Si(110) with adsorbed H covering the rest of the surface, band of the scissor of NH2 bonded to Si (one mode per cell) at the reacting site after the step NH3(g) → NH2* + H* (at two bonded surface atoms (bare Si and bare Si)), cell area 1.3 nm² | PBEsol (remark: not checked against measurements; the product may have lower forms; rough, from few k-points) | total in-plane IR intensity per cell (both components added) 42 km/mol
amorphous SiO2 with 4.1 OH per nm², band of the rock of CH3 bonded to N (the higher in wavenumber of 2 such; 3 modes per cell) at the reacting site before the step O-H* + O-Hf(NEtMe)3* → (O)2Hf(NEtMe)2* + HNEtMe (earlier: Hf(NEtMe)4 binds at O-H and loses NEtMe as HNEtMe), 1.5 nm² cell | PBEsol (remark: not checked against measurements; one small patch, and a learned potential made the glass) | IIR per cell (E ⊥ surface) 13 km/mol